Calculated properties

According to DFT (r2SCAN), LaAuSn [P63mc] has a formation energy per atom of -0.80 eV/atom.